First-principles data

When Na2WO4 (Fd-3m) is calculated with DFT (PBE), the E$_{form}$ is -2.17 eV per atom. In the lab, it shows a formation enthalpy of -1547 kJ/mol.
We ran r2SCAN+rVV10 on thallium carbodiimide (P$\bar{1}$, triclinic) and found that its mean atomic volume is 19.6 Å3/atom.